compound, case, functional, remark, result
Cl substituting for Cu at the (112)[1-10] symmetric tilt grain boundary in θ-CuAl2, "substituting on the most open Cu site, one solute atom per 0.83 nm²", r²SCAN, not checked against measurements; the solute relaxes over 1 Å off that site, E_seg vs. substitutional solute in bulk CuAl2 (E_seg < 0: segregation favored) -1.18 eV
Si substituting for Al at the coincidence interface of Al-terminated θ-CuAl2(001) with two sheets of graphene, "one solute atom per 1.08 nm², matched at 3:20 surface cells, rotated by 15°, graphene strained by 3.5% and -0.4%", RPBE+D4, "not checked against measurements; an idealized interface, with no sites tried inside the graphene", impurity segregation energy at the most favourable site with respect to a substitutional lattice site in bulk CuAl2 (negative = exothermic) -0.10 eV
Si substituting for Cu at the coincidence interface of Al-terminated θ-CuAl2(001) with O-terminated α-quartz SiO2(0001), "A = 1.08 nm² per solute, coincidence lattice of 3:5 surface meshes, azimuthal rotation 15°, SiO2 strained by 3.5% and -0.4%", RPBE, "not checked against measurements; an idealized interface, with no sites tried inside the SiO2; the partner has distorted", impurity segregation energy at the most favourable site with respect to a substitutional lattice site in bulk CuAl2 (negative = exothermic) -0.18 eV